Computed values

Q: What does DFT-PBEsol give for In-doped wurtzite AlN with In on 16.7% of cation sites (0 GPa, Al40In8N48 quasirandom supercell, single configuration, one polar domain) (remark: not checked against measurements)?
A: The elastic stiffness C11 is 340 GPa, the elastic stiffness C12 is 130 GPa, the elastic stiffness C13 is 104 GPa, the elastic stiffness C33 is 337 GPa and the elastic stiffness C44 is 95 GPa.

Q: What does DFT-HSE06 give for the polar Pca2₁ phase of Hf0.25Zr0.75O2 with 6.25 cat.% Sc and compensating vacancies on 1.56% of O sites (σ = 0, Zr23Hf7Sc2O63 SQS (one configuration), monodomain, direction 1 = longest axis, direction 3 = +P defined from the fluorite structure) (remark: not checked against measurements)?
A: The elastic stiffness C11 is 348 GPa, the elastic stiffness C22 is 397 GPa, the elastic stiffness C33 is 399 GPa, the elastic stiffness C23 is 130 GPa, the elastic stiffness C13 is 102 GPa and the elastic stiffness C12 is 135 GPa.

Task: estimate the DFT (LDA) result for B-doped wurtzite AlN with B on 16.7% of cation sites ((0001) layer biaxially strained by -3%, one quasi-random Al40B8N48 structure, one polar domain) (remark: not checked against measurements; linear only in small strains).
Answer: elastic stiffness C11 499 GPa, elastic stiffness C12 203 GPa, elastic stiffness C13 127 GPa, elastic stiffness C33 436 GPa and elastic stiffness C44 115 GPa

Q: What does DFT (LDA) give for polar orthorhombic (Pca21) Hf0.5Zr0.5O2 with La on 6.25% of the cation sites and P on 6.25% of the cation sites (σ = 0, Hf14Zr14La2P2O64 SQS (one configuration), monodomain, direction 1 = longest axis, direction 3 = +P defined from the fluorite structure) (remark: not checked against measurements; the polar phase is strongly distorted; a more distorted form of the stress-free polar phase is lower)?
A: The elastic stiffness C11 is 270 GPa, the elastic stiffness C22 is 304 GPa, the elastic stiffness C33 is 374 GPa, the elastic stiffness C23 is 118 GPa, the elastic stiffness C13 is 117 GPa and the elastic stiffness C12 is 124 GPa.

Q: What does DFT-HSE06 give for polar orthorhombic (Pca21) ZrO2 with Sr on 3.12% of the cation sites and Ta on 6.25% of the cation sites (stress-free, one quasi-random Zr29Ta2SrO64 cell, single domain, axis 1 the long one and 3 along the polarization as counted from fluorite) (remark: not checked against measurements)?
A: The elastic stiffness C11 is 327 GPa, the elastic stiffness C22 is 388 GPa, the elastic stiffness C33 is 379 GPa, the elastic stiffness C23 is 127 GPa, the elastic stiffness C13 is 94 GPa and the elastic stiffness C12 is 127 GPa.

Task: estimate the DFT (LDA) result for B-doped wurtzite GaN with B on 8.33% of cation sites ((0001) layer biaxially strained by +3%, one quasi-random Ga44B4N48 structure, one polar domain) (remark: not checked against measurements).
Answer: elastic stiffness C11 327 GPa, elastic stiffness C12 94 GPa, elastic stiffness C13 92 GPa, elastic stiffness C33 367 GPa and elastic stiffness C44 106 GPa

Task: estimate the DFT-HSE06 result for wurtzite-type ZnO containing Sn at 4.17% of cation sites and charge-balancing cation vacancies at 4.17% of cation sites (0 GPa, Zn44Sn2O48 quasirandom supercell, single configuration, one polar domain) (remark: not checked against measurements).
Answer: elastic stiffness C11 187 GPa, elastic stiffness C12 106 GPa, elastic stiffness C13 84 GPa, elastic stiffness C33 143 GPa and elastic stiffness C44 41 GPa

Task: estimate the DFT-r2SCAN result for polar orthorhombic (Pca21) ZrO2 with Ba on 3.12% of the cation sites and Nb on 6.25% of the cation sites (stress-free, one quasi-random Zr29Nb2BaO64 cell, single domain, axis 1 the long one and 3 along the polarization as counted from fluorite) (remark: not checked against measurements).
Answer: elastic stiffness C11 303 GPa, elastic stiffness C22 358 GPa, elastic stiffness C33 344 GPa, elastic stiffness C23 118 GPa, elastic stiffness C13 85 GPa and elastic stiffness C12 117 GPa

Q: What does r²SCAN+rVV10 give for wurtzite GaN alloyed with Mg and Si at 8.33% and 8.33% of the cation sites, respectively ((0001) layer biaxially strained by -2%, one quasi-random Ga40Mg4Si4N48 structure, one polar domain) (remark: not checked against measurements)?
A: The elastic stiffness C11 is 388 GPa, the elastic stiffness C12 is 163 GPa, the elastic stiffness C13 is 106 GPa, the elastic stiffness C33 is 425 GPa and the elastic stiffness C44 is 90 GPa.

Task: estimate the DFT (LDA) result for Er-doped wurtzite AlN with Er on 25% of cation sites (0 GPa, Al36Er12N48 quasirandom supercell, single configuration, one polar domain) (remark: not checked against measurements).
Answer: elastic stiffness C11 292 GPa, elastic stiffness C12 141 GPa, elastic stiffness C13 127 GPa, elastic stiffness C33 253 GPa and elastic stiffness C44 87 GPa

Q: What does r²SCAN+rVV10 give for Sc-doped wurtzite GaN with Sc on 45.8% of cation sites (0 GPa, Ga26Sc22N48 quasirandom supercell, single configuration, one polar domain) (remark: not checked against measurements)?
A: The elastic stiffness C11 is 271 GPa, the elastic stiffness C12 is 145 GPa, the elastic stiffness C13 is 129 GPa, the elastic stiffness C33 is 180 GPa and the elastic stiffness C44 is 78 GPa.

Q: What does DFT-r2SCAN give for wurtzite GaN with Sc on 8.33% of the cation sites ((0001) film at +2% biaxial strain, one quasi-random Ga44Sc4N48 cell, single domain) (remark: not checked against measurements)?
A: The elastic stiffness C11 is 306 GPa, the elastic stiffness C12 is 107 GPa, the elastic stiffness C13 is 96 GPa, the elastic stiffness C33 is 310 GPa and the elastic stiffness C44 is 95 GPa.

Task: estimate the DFT-r2SCAN result for wurtzite AlN with 4.17% Ti on the cation sublattice and 4.17% C on the anion sublattice (0 GPa, Al46Ti2C2N46 quasirandom supercell, single configuration, one polar domain) (remark: not checked against measurements).
Answer: elastic stiffness C11 396 GPa, elastic stiffness C12 140 GPa, elastic stiffness C13 108 GPa, elastic stiffness C33 362 GPa and elastic stiffness C44 120 GPa

Q: What does DFT-PBEsol give for polar orthorhombic (Pca2_1) Hf0.5Zr0.5O2, Al on 3.12% of cation sites, Sc on 3.12% of cation sites, compensating O vacancies on 1.56% of O sites (σ = 0, Hf15Zr15AlScO63 SQS (one configuration), monodomain, direction 1 = longest axis, direction 3 = +P defined from the fluorite structure) (remark: not checked against measurements)?
A: The elastic stiffness C11 is 338 GPa, the elastic stiffness C22 is 374 GPa, the elastic stiffness C33 is 376 GPa, the elastic stiffness C23 is 125 GPa, the elastic stiffness C13 is 104 GPa and the elastic stiffness C12 is 134 GPa.

Task: estimate the DFT (LDA) result for the polar Pca2₁ phase of HfO2 with 3.12 cat.% Sr and compensating vacancies on 1.56% of O sites (ε_biax = +2%, (111) film, one Hf31SrO63 SQS, monodomain, axes: 1 long, 3 along P (P = 0 in fluorite)) (remark: not checked against measurements).
Answer: elastic stiffness C11 347 GPa, elastic stiffness C22 380 GPa, elastic stiffness C33 378 GPa, elastic stiffness C23 122 GPa, elastic stiffness C13 107 GPa and elastic stiffness C12 134 GPa

Task: estimate the DFT-PBEsol result for Sc-doped wurtzite GaN with Sc on 4.17% of cation sites (0 GPa, Ga46Sc2N48 quasirandom supercell, single configuration, one polar domain) (remark: not checked against measurements).
Answer: elastic stiffness C11 332 GPa, elastic stiffness C12 129 GPa, elastic stiffness C13 98 GPa, elastic stiffness C33 359 GPa and elastic stiffness C44 88 GPa

Task: estimate the r²SCAN+rVV10 result for Sc-doped wurtzite GaN with Sc on 33.3% of cation sites ((0001) layer biaxially strained by +3%, one quasi-random Ga32Sc16N48 structure, one polar domain) (remark: not checked against measurements).
Answer: elastic stiffness C11 260 GPa, elastic stiffness C12 121 GPa, elastic stiffness C13 114 GPa, elastic stiffness C33 173 GPa and elastic stiffness C44 93 GPa

Q: What does DFT-r2SCAN give for wurtzite AlN with Yb on 8.33% of the cation sites (stress-free, one quasi-random Al44Yb4N48 cell, single domain) (remark: not checked against measurements)?
A: The elastic stiffness C11 is 364 GPa, the elastic stiffness C12 is 139 GPa, the elastic stiffness C13 is 115 GPa, the elastic stiffness C33 is 329 GPa and the elastic stiffness C44 is 112 GPa.

Q: What does DFT-PBEsol give for polar orthorhombic (Pca2_1) HfO2, Al on 12.5% of cation sites, Si on 6.25% of cation sites, compensating O vacancies on 3.12% of O sites (σ = 0, Hf26Al4Si2O62 SQS (one configuration), monodomain, direction 1 = longest axis, direction 3 = +P defined from the fluorite structure) (remark: not checked against measurements)?
A: The elastic stiffness C11 is 282 GPa, the elastic stiffness C22 is 336 GPa, the elastic stiffness C33 is 332 GPa, the elastic stiffness C23 is 115 GPa, the elastic stiffness C13 is 101 GPa and the elastic stiffness C12 is 129 GPa.

Task: estimate the DFT (LDA) result for wurtzite AlN with Y on 8.33% of the cation sites, with the dopants filling whole columns along c (stress-free, Al44Y4N48 cell, single domain) (remark: not checked against measurements).
Answer: elastic stiffness C11 352 GPa, elastic stiffness C12 146 GPa, elastic stiffness C13 115 GPa, elastic stiffness C33 341 GPa and elastic stiffness C44 103 GPa

Q: What does DFT-PBEsol give for polar orthorhombic (Pca2_1) ZrO2, Y on 12.5% of cation sites, Ce on 6.25% of cation sites, compensating O vacancies on 3.12% of O sites (σ = 0, Zr26Y4Ce2O62 SQS (one configuration), monodomain, direction 1 = longest axis, direction 3 = +P defined from the fluorite structure) (remark: not checked against measurements; the polar phase is strongly distorted)?
A: The elastic stiffness C11 is 312 GPa, the elastic stiffness C22 is 372 GPa, the elastic stiffness C33 is 360 GPa, the elastic stiffness C23 is 124 GPa, the elastic stiffness C13 is 97 GPa and the elastic stiffness C12 is 118 GPa.

Q: What does DFT-r2SCAN give for wurtzite AlN with Zn on 4.17% of the cation sites and Hf on 4.17% of the cation sites (stress-free, one quasi-random Al44Zn2Hf2N48 cell, single domain) (remark: not checked against measurements)?
A: The elastic stiffness C11 is 383 GPa, the elastic stiffness C12 is 139 GPa, the elastic stiffness C13 is 111 GPa, the elastic stiffness C33 is 352 GPa and the elastic stiffness C44 is 115 GPa.

Task: estimate the DFT-r2SCAN result for wurtzite GaN with Mg on 16.7% of the cation sites and Hf on 16.7% of the cation sites (stress-free, one quasi-random Ga32Mg8Hf8N48 cell, single domain) (remark: not checked against measurements).
Answer: elastic stiffness C11 286 GPa, elastic stiffness C12 128 GPa, elastic stiffness C13 109 GPa, elastic stiffness C33 253 GPa and elastic stiffness C44 80 GPa

Task: estimate the DFT-HSE06 result for polar orthorhombic Hf0.5Zr0.5O2 (Pca2₁) with N on 9.38% of anion sites, charge-compensated by vacancies on 4.69% of O sites (σ = 0, Hf16Zr16O55N6 SQS (one configuration), monodomain, direction 1 = longest axis, direction 3 = +P defined from the fluorite structure) (remark: not checked against measurements; the polar phase is strongly distorted; a more distorted form of the stress-free polar phase is lower).
Answer: elastic stiffness C11 365 GPa, elastic stiffness C22 421 GPa, elastic stiffness C33 403 GPa, elastic stiffness C23 139 GPa, elastic stiffness C13 114 GPa and elastic stiffness C12 143 GPa